{"formula": "tetragonal RhTi5Al6", "sg": "P4/mmm", "xc": "MACE-MPA-0 (machine-learned potential)", "V/N [Å3/atom]": 15.8}